DFT results

HSE06 predicts that a (0 0 1) slab of strontium indium phosphide Sr₃In₂P₄ [Pnnm, orthorhombic] (8.6 Å film) has a computed energy gap of 1.40 eV.
PBEsol predicts that a germanium atom occupying a vanadium lattice site (Ge_{V}) in V₃Co intermetallic [Pm3̄n, cubic] (1 in 24) has a ΔE_sub of -0.31 eV.